Calculations on an O atom (bonded to 3 In and 1 Zn at 2.00 to 2.38 Å) in In-Ga-Zn oxide (amorphous, 3:1:2 metal atomic ratio) (defect-free quenched configuration #3) with LAK on r2SCAN geometries (remark: such values missed their lab check; a learned potential made the glass) yield a nuclear quadrupole coupling constant C_Q of ¹⁷O of -2.58 MHz.
Calculations on an O atom (bonded to 1 Ga and 3 Zn; 3.99 Å from the defect) at an O vacancy holding two H (charge +2; as one H on metal and a hydroxyl; the missing O was bonded to 2 In, 1 Ga and 1 Zn; nearest metals Ga at 1.9 Å, Zn at 2.1 Å, In at 2.3 Å, In at 2.5 Å and Zn at 3.3 Å) in a-InGaZnO4 cooled at a rate of 3 × 10¹² K/s with LAK on r2SCAN geometries (remark: such values missed their lab check; a learned potential made the glass) yield a nuclear quadrupole coupling constant C_Q of ¹⁷O of 2.15 MHz.
Calculations on an O atom (bonded to 2 In and 1 Zn; 2.92 Å from the defect) at an O vacancy holding two H (charge +2; as one H on metal and a hydroxyl; the missing O was bonded to 3 In and 1 Zn; nearest metals In at 2.1 Å, In at 2.1 Å, In at 2.6 Å, Zn at 2.7 Å and In at 3.6 Å) in amorphous In-Ga-Zn oxide (In:Ga:Zn = 5:1:3) with r²SCAN (remark: such values missed their lab check; a learned potential made the glass; includes a lasting rearrangement of the glass) yield a nuclear quadrupole coupling constant C_Q of ¹⁷O of 3.32 MHz and a quadrupolar asymmetry parameter η_Q of 0.57.
Calculations on an O atom (bonded to 1 In and 2 Ga; 3.18 Å from the defect) at an O vacancy (charge 0; the missing O was bonded to 1 In and 2 Ga; nearest metals Ga at 1.6 Å, Ga at 1.9 Å, In at 2.0 Å, Ga at 3.2 Å and In at 3.2 Å) in amorphous indium-gallium oxide (3:1 In:Ga) with LAK on r2SCAN geometries (remark: such values missed their lab check; a learned potential made the glass) yield a nuclear quadrupole coupling constant C_Q of ¹⁷O of -3.70 MHz.
With r²SCAN, we obtain for an O atom (bonded to 4 Zn; 3.13 Å from the defect) at an O vacancy holding one H (charge -1; as H on metal; the missing O was bonded to 1 In and 3 Zn; nearest metals In at 1.4 Å, Zn at 1.8 Å, Zn at 2.1 Å, Zn at 2.7 Å and Zn at 3.3 Å) in amorphous indium-zinc oxide (1:3 In:Zn) (remark: such values missed their lab check; a learned potential made the glass; it may ionize in a larger cell; metals trap two of the electrons, and in HSE06 such forms are almost never as stable as charge +1) a nuclear quadrupole coupling constant C_Q of ¹⁷O of -2.21 MHz and a quadrupolar asymmetry parameter η_Q of 0.18.
Calculations on an O atom (bonded to 2 In and 1 Ga; 3.17 Å from the defect) at interstitial H (charge -1; as H on metal; nearest metals In at 1.8 Å, In at 1.9 Å, Ga at 2.8 Å, In at 3.4 Å and Ga at 3.5 Å) in In-Ga-Zn oxide (amorphous, 2:1:1 metal atomic ratio) with LAK on r2SCAN geometries (remark: such values missed their lab check; a learned potential made the glass; usually not the lowest form at this charge) yield a nuclear quadrupole coupling constant C_Q of ¹⁷O of -3.53 MHz.
Calculations on an O atom (bonded to 1 In and 3 Zn; 3.16 Å from the defect) at an O vacancy (charge +2; the missing O was bonded to 3 In and 1 Zn; nearest metals Zn at 2.1 Å, In at 2.2 Å, In at 2.5 Å, In at 2.7 Å and Zn at 3.4 Å) in amorphous indium-zinc oxide (1:1 In:Zn) with LAK on r2SCAN geometries (remark: such values missed their lab check; a learned potential made the glass; the sign means little, as η is near 1) yield a nuclear quadrupole coupling constant C_Q of ¹⁷O of 3.82 MHz.
With HSE06 on r2SCAN geometries, we obtain for an O atom (bonded to 3 In; 2.85 Å from the defect) at interstitial H (charge -1; as a hydroxyl; nearest metals In at 2.7 Å, In at 2.7 Å, In at 3.0 Å, In at 3.3 Å and In at 3.5 Å) in In-Ga-Zn oxide (amorphous, 3:1:1 metal atomic ratio) (remark: such values missed their lab check; a learned potential made the glass; it may ionize in a larger cell; metals trap two of the electrons, and in HSE06 such forms are almost never as stable as charge +1) a nuclear quadrupole coupling constant C_Q of ¹⁷O of 5.76 MHz.
Calculations on an O atom (bonded to 2 In and 2 Zn; 2.72 Å from the defect) at an O vacancy (charge +2; the missing O was bonded to 2 In, 1 Ga and 1 Zn; nearest metals Ga at 2.1 Å, Zn at 2.4 Å, In at 2.4 Å, In at 2.6 Å and Ga at 3.2 Å) in In-Ga-Zn oxide (amorphous, 2:1:2 metal atomic ratio) with r²SCAN (remark: such values missed their lab check; a learned potential made the glass) yield a nuclear quadrupole coupling constant C_Q of ¹⁷O of -2.29 MHz and a quadrupolar asymmetry parameter η_Q of 0.80.
Calculations on an O atom (bonded to 3 In and 1 Ga; 2.59 Å from the defect) at an O vacancy holding two H (charge +2; as one H on metal and a hydroxyl; the missing O was bonded to 2 In and 1 Ga; nearest metals Ga at 1.9 Å, In at 2.3 Å, In at 2.3 Å, Ga at 3.6 Å and In at 3.7 Å) in amorphous indium-gallium oxide (1:1 In:Ga) with HSE06 on r2SCAN geometries (remark: such values missed their lab check; a learned potential made the glass) yield a nuclear quadrupole coupling constant C_Q of ¹⁷O of -2.18 MHz.
With LAK on r2SCAN geometries, we obtain for an O atom (bonded to 3 In; 3.28 Å from the defect) at an O vacancy (charge +2; the missing O was bonded to 4 In; nearest metals In at 2.2 Å, In at 2.3 Å, In at 2.3 Å, In at 2.7 Å and In at 3.6 Å) in amorphous In2O3 (remark: such values missed their lab check; a learned potential made the glass; includes a lasting rearrangement of the glass) a nuclear quadrupole coupling constant C_Q of ¹⁷O of 4.44 MHz.
Calculations on an O atom (bonded to 3 Ga; 3.16 Å from the defect) (the higher in coupling of 2 such) at interstitial H (charge +1; as a hydroxyl; nearest metals Ga at 2.5 Å, Ga at 2.5 Å, Zn at 2.6 Å, Zn at 2.9 Å and Ga at 3.1 Å) in amorphous gallium-zinc oxide (5:1 Ga:Zn) with HSE06 on r2SCAN geometries (remark: such values missed their lab check; a learned potential made the glass) yield a nuclear quadrupole coupling constant C_Q of ¹⁷O of 4.59 MHz.